MnPbAs2 [No. 160], at 4 gigapascals; GGA-PBEsol; unit-cell edge length a 4.079 Å; c 20.15 Å; calculated density 7.068 g/cm³; avg. NN distance r_NN 2.429 Å; average nearest-neighbor distance at the 4-coordinate Mn site 2.356 Å
Zn2MgS2Se [No. 156]; GGA-PBE; unit-cell edge length a 3.980 Å; c 9.739 Å; calculated density 3.706 g/cm³; avg. NN distance r_NN 2.406 Å; minimum first-shell coordination distance d_min of Mg 2.441 Å; d_max from Mg to its first coordination shell 2.472 Å
Hf4ZrTa5Si6 [P3], +3.6% biaxial strain in the (0001) plane; GGA-PBEsol; unit-cell edge length a 7.951 Å; c 5.245 Å; calculated density 10.86 g/cm³; avg. NN distance r_NN 2.696 Å; minimum first-shell coordination distance d_min of Ta 2.616 Å; d_max from Ta to its first coordination shell 2.869 Å
HfSnPb2O6 [No. 160]; GGA-PBE; unit-cell edge length a 5.862 Å; c 14.57 Å; calculated density 9.276 g/cm³; avg. NN distance r_NN 2.138 Å; minimum first-shell coordination distance d_min of O 2.039 Å; d_max from O to its first coordination shell 2.141 Å
Sn2AuCu2Ag [No. 107], at 4.5 gigapascals; GGA-PBEsol; unit-cell edge length a 4.038 Å; c 12.56 Å; calculated density 10.86 g/cm³; avg. NN distance r_NN 2.641 Å; minimum first-shell coordination distance d_min of Cu 2.602 Å; d_max from Cu to its first coordination shell 2.855 Å
CdSnZn2O4 [Imm2]; PBE+D3(BJ); unit-cell edge length a 5.659 Å; b-axis length 5.708 Å; c 7.805 Å; calculated density 5.611 g/cm³; avg. NN distance r_NN 2.070 Å; minimum first-shell coordination distance d_min of O 2.009 Å
ordered InP0.5As0.5 [No. 160]; r²SCAN; unit-cell edge length a 4.246 Å; c 41.62 Å; calculated density 5.144 g/cm³; avg. NN distance r_NN 2.585 Å
ordered In0.75Al0.25P0.75As0.25 [No. 39]; GGA-PBEsol; unit-cell edge length a 8.240 Å; b-axis length 8.220 Å; c 11.61 Å; calculated density 4.555 g/cm³; avg. NN distance r_NN 2.449 Å; minimum first-shell coordination distance d_min of In 2.539 Å
Ba2ScNbO6 [P4/mmm], +1% uniaxial strain along [110]; r²SCAN; unit-cell edge length a 4.131 Å; c 8.286 Å; calculated density 5.971 g/cm³; avg. NN distance r_NN 2.177 Å; minimum first-shell coordination distance d_min of Nb 1.936 Å; d_max from Nb to its first coordination shell 2.066 Å
PrFe2Se4 [Cccm]; GGA-PBE; unit-cell edge length a 5.972 Å; b-axis length 10.56 Å; c 10.59 Å
cuprite (Cu2O), at 6 gigapascals; r²SCAN; unit-cell edge length a 4.198 Å; calculated density 6.423 g/cm³; avg. NN distance r_NN 1.818 Å; minimum first-shell coordination distance d_min of Cu 1.818 Å; d_max from Cu to its first coordination shell 1.818 Å; volumetric strain -4.149 % [expt.: Cu2O (Pn-3m) at ambient pressure: density 6.1 g/cm³; Cu2O (cubic, Pn-3m) at ambient pressure: a = 4.26 Å]
V3Ti2HfN6 [No. 12]; r²SCAN; unit-cell edge length a 9.817 Å; b-axis length 3.002 Å; c 8.490 Å; calculated density 7.469 g/cm³; avg. NN distance r_NN 2.063 Å; β (conventional cell) 114.7 °
In2Sc5N7 [No. 139]; GGA-PBE; unit-cell edge length a 3.228 Å; c 32.23 Å; calculated density 5.461 g/cm³; avg. NN distance r_NN 2.253 Å; minimum first-shell coordination distance d_min of In 2.283 Å; d_max from In to its first coordination shell 2.374 Å
CSi5 [No. 156]; GGA-PBE; unit-cell edge length a 3.617 Å; c 9.032 Å; calculated density 2.474 g/cm³; avg. NN distance r_NN 2.142 Å
Al5Fe12Dy2 [No. 160]; GGA-PBE; unit-cell edge length a 8.537 Å; c 12.54 Å
Hf3Zr2O10 [I4/mmm], +1.5% biaxial strain in the (001) plane; r²SCAN; unit-cell edge length a 3.629 Å; c 25.16 Å; calculated density 8.799 g/cm³; avg. NN distance r_NN 2.204 Å; minimum first-shell coordination distance d_min of Hf 2.202 Å; d_max from Hf to its first coordination shell 2.204 Å
Zn5Mg2O7 [No. 160], at 16 gigapascals; r²SCAN; unit-cell edge length a 3.130 Å; c 53.57 Å; calculated density 5.342 g/cm³; avg. NN distance r_NN 1.913 Å; minimum first-shell coordination distance d_min of O 1.902 Å; d_max from O to its first coordination shell 1.923 Å
PbSnS2 [Cm], -3% biaxial strain in the (010) plane; GGA-PBEsol; unit-cell edge length a 20.74 Å; b-axis length 4.220 Å; c 6.920 Å; calculated density 6.805 g/cm³; avg. NN distance r_NN 2.805 Å; minimum first-shell coordination distance d_min of Sn 2.768 Å [expt.: PbSnS2 (teallite, Pnma): density 6.36 g/cm³ (measured on mineral)]
TaHf5N6 [No. 38], ε_biax = +0.8% in the (001) plane; GGA-PBE; unit-cell edge length a 5.503 Å; b-axis length 3.143 Å; c 16.15 Å; calculated density 13.76 g/cm³; avg. NN distance r_NN 2.246 Å; minimum first-shell coordination distance d_min of Hf 2.243 Å
TaSe2 [P63/mmc], at 4 GPa; PBE+D3(BJ); unit-cell edge length a 3.377 Å; c 12.20 Å; calculated density 9.345 g/cm³; avg. NN distance r_NN 2.577 Å; minimum first-shell coordination distance d_min of Ta 2.577 Å; d_max from Ta to its first coordination shell 2.577 Å [expt.: TaSe2 (2H (C27), P63/mmc) at ambient pressure: a = 3.436 Å; TaSe2 (2H, P63/mmc) at ambient pressure: density 8.66 g/cm³]
T-La2CuO4 [I4/mmm], +1% biaxial strain in the (001) plane; GGA-PBE; unit-cell edge length a 3.858 Å; c 13.06 Å; calculated density 6.926 g/cm³; avg. NN distance r_NN 2.138 Å; minimum first-shell coordination distance d_min of Cu 1.929 Å; d_max from Cu to its first coordination shell 1.929 Å [expt.: unstrained La2CuO4 (Cmce): density 7.03 g/cm³ (single crystal, annealed in N2); unstrained La2CuO4 (tetragonal, I4/mmm): a = 3.81, c = 13.18 Å]
ordered Sc0.75Al0.25N [No. 139], ε_biax = -0.5% in the (001) plane; GGA-PBEsol; unit-cell edge length a 4.388 Å; c 8.731 Å; calculated density 4.304 g/cm³; avg. NN distance r_NN 2.152 Å; minimum first-shell coordination distance d_min of N 2.097 Å; d_max from N to its first coordination shell 2.268 Å
matlockite-type SrFBr [No. 129]; GGA-PBE; unit-cell edge length a 4.247 Å; c 7.560 Å; calculated density 4.543 g/cm³; avg. NN distance r_NN 2.778 Å; minimum first-shell coordination distance d_min of F 2.537 Å; d_max from F to its first coordination shell 2.537 Å [expt.: a = 4.218, c = 7.337 Å (PbFCl type)]
CdHgZnTe3 [P3m1]; GGA-PBEsol; unit-cell edge length a 4.499 Å; c 11.03 Å; calculated density 6.541 g/cm³; avg. NN distance r_NN 2.721 Å